crystal  space group  system  expt.  functional  remark  result
VHg5Ag2  I4/mmm  -  -  GAM  -  density of electronic states g(E) within roughly 0.2 eV on either side of the Fermi level 0.436 states/eV per atom; DOS spin polarization near EF 16.68 %; largest local spin magnetic moment μ_spin 2.755 Bohr magnetons
V3Ta5  P4/mmm  +2% (001) biaxial strain  -  HSE06 hybrid DFT  -  density of electronic states g(E) within roughly 0.2 eV on either side of the Fermi level 1.218 states/eV per atom
RuFeP2  P2_1/m  +0.5% (001) biaxial strain  -  r²SCAN-L  -  density of electronic states g(E) within roughly 0.2 eV on either side of the Fermi level 0.381 states/eV per atom; DOS spin polarization near EF -24.71 %; largest local spin magnetic moment μ_spin 0.468 Bohr magnetons
HgSe  P63/mmc  -  -  DFT-LDA  doubtful: it relaxed to a cell whose proportions differ from the given one's by over 8%  density of electronic states g(E) within roughly 0.2 eV on either side of the Fermi level 0.372 states/eV per atom; average band velocity magnitude at EF 3.194 10⁵ m/s
TaPt3  I4/mmm  -  -  r2SCAN meta-GGA  -  density of electronic states g(E) within roughly 0.2 eV on either side of the Fermi level 0.307 states/eV per atom; polycrystalline shear modulus in the Voigt-Reuss-Hill approximation 114.6 GPa; E_Hill 302.7 GPa; C11 397.2 GPa; C12 248.0 GPa; C13 215.3 GPa
WC-type ZrSe  P-6m2  -  -  HSE12s  -  density of electronic states g(E) within roughly 0.2 eV on either side of the Fermi level 0.074 states/eV per atom
anti-rutile Ti2N  -  -4.5% strain along the [001] axis, no transverse cell relaxation  -  AM05  -  density of electronic states g(E) within roughly 0.2 eV on either side of the Fermi level 0.461 states/eV per atom; E(ε) − E(0) 39.25 meV atom⁻¹; longitudinal stress in uniaxial tension (+) or compression (−) -23.98 GPa
GeSi6C  Amm2  ε_[001] = -0.75%, uniaxial  -  optB88-vdW  -  density of electronic states g(E) within roughly 0.2 eV on either side of the Fermi level 0.081 states/eV per atom
Co2CuAl  P4/mmm  -  -  DFT (PBEsol)  -  density of electronic states g(E) within roughly 0.2 eV on either side of the Fermi level 0.802 states/eV per atom; average band velocity magnitude at EF 2.229 10⁵ m/s; DOS spin polarization near EF -64.43 %; polycrystalline shear modulus in the Voigt-Reuss-Hill approximation 94.49 GPa; E_Hill 244.5 GPa; C11 378.6 GPa
CoPd5  Cmmm  -  -  r²SCAN-L  doubtful: the cells may be in different spin or electronic states, so their differences needn't come from the stated change  density of electronic states g(E) within roughly 0.2 eV on either side of the Fermi level 1.161 states/eV per atom; DOS spin polarization near EF -43.99 %; largest local spin magnetic moment μ_spin 2.190 Bohr magnetons
Ce3Ni2B2N3  I4/mmm  -0.5% (001) biaxial strain  -  DFT (PBEsol)  -  density of electronic states g(E) within roughly 0.2 eV on either side of the Fermi level 1.031 states/eV per atom; E(ε) − E(0) 0.604 meV atom⁻¹; mean in-plane stress σ∥ (positive = tensile) -1.867 GPa
V2Nb2CN  P3m1  -  -  OFR2  -  density of electronic states g(E) within roughly 0.2 eV on either side of the Fermi level 0.473 states/eV per atom
Mn3Co4Pt3  P3m1  -  -  DFT-LDA  doubtful: the run may have ended in a false, metastable or unconverged electronic or spin state  density of electronic states g(E) within roughly 0.2 eV on either side of the Fermi level 1.180 states/eV per atom; DOS spin polarization near EF -19.50 %; largest local spin magnetic moment μ_spin 1.765 Bohr magnetons
Ba3Ag3AuIn2  Cm  +1% (100) biaxial strain  -  r2SCAN meta-GGA  -  density of electronic states g(E) within roughly 0.2 eV on either side of the Fermi level 0.625 states/eV per atom; E(ε) − E(0) 0.903 meV atom⁻¹; mean in-plane stress σ∥ (positive = tensile) 0.601 GPa
CoPt  P-3m1  -  CoPt (CuAuI type, P4/mmm): ordered moment 1.6 μB (for Co, ordered)  TASK  -  density of electronic states g(E) within roughly 0.2 eV on either side of the Fermi level 0.646 states/eV per atom; average band velocity magnitude at EF 5.224 10⁵ m/s; DOS spin polarization near EF -47.62 %; largest local spin magnetic moment μ_spin 2.087 Bohr magnetons
La3Pb7  Cmmm  -  -  DFT (PBEsol)  -  density of electronic states g(E) within roughly 0.2 eV on either side of the Fermi level 0.487 states/eV per atom; polycrystalline shear modulus in the Voigt-Reuss-Hill approximation 27.53 GPa; E_Hill 70.55 GPa; Poisson's ratio from the Hill-averaged bulk and shear moduli 0.281; polycrystalline longitudinal elastic wave velocity vl 2.950 km/s; shear sound speed (polycrystalline) 1.627 km/s
YRu3AlSb  P-6m2  -  -  MGGAC  doubtful  density of electronic states g(E) within roughly 0.2 eV on either side of the Fermi level 0.741 states/eV per atom
Sc2FeVO6  R3  -1.6% biaxial strain in the (0001) plane  -  r2SCAN meta-GGA  -  density of electronic states g(E) within roughly 0.2 eV on either side of the Fermi level 0.561 states/eV per atom; DOS spin polarization near EF -4.66 %; largest local spin magnetic moment μ_spin 3.932 Bohr magnetons; E(ε) − E(0) 6.938 meV atom⁻¹; mean in-plane stress σ∥ (positive = tensile) -6.199 GPa
C15 ZrCr2  Fd-3m  +3% biaxial (111) strain at constant perpendicular cell length  -  LAK  -  density of electronic states g(E) within roughly 0.2 eV on either side of the Fermi level 0.572 states/eV per atom
Ni4Ru3Al  Pmmm  +0.75% (001) biaxial strain  -  WC  -  density of electronic states g(E) within roughly 0.2 eV on either side of the Fermi level 1.207 states/eV per atom
WCoSi  F-43m  -  -  DFT (PBEsol)  -  density of electronic states g(E) within roughly 0.2 eV on either side of the Fermi level 1.379 states/eV per atom; average band velocity magnitude at EF 2.272 10⁵ m/s
CoNiAgCu  Pmm2  -  -  TM  -  density of electronic states g(E) within roughly 0.2 eV on either side of the Fermi level 0.762 states/eV per atom; average band velocity magnitude at EF 3.407 10⁵ m/s; DOS spin polarization near EF -49.38 %; largest local spin magnetic moment μ_spin 1.812 Bohr magnetons
PdZn8  I4/mmm  fixed PdAu8 cell  -  SG4  -  density of electronic states g(E) within roughly 0.2 eV on either side of the Fermi level 0.381 states/eV per atom
ScPt6Ag  P4/mmm  -  -  r2SCAN meta-GGA  -  density of electronic states g(E) within roughly 0.2 eV on either side of the Fermi level 0.905 states/eV per atom